| Formula | Method | Valence band offset of GaP with respect to CaSnO₃ [eV] | Conduction band offset of GaP with respect to CaSnO₃ [eV] |
|---|---|---|---|
| cubic GaP(110)/rhombohedral CaSnO₃(011̄2) heterojunction | r²SCAN+rVV10 with HSE06 band edges | 2.99 | 0.404 |